Simulation summary

PBE gives S on the Se site (S_Se) in nickel diselenide (Pa-3, No. 205) (1 out of 16) (remark: doubtful: it includes the strain energy of another functional's geometry) a substitution energy of 0.0 eV.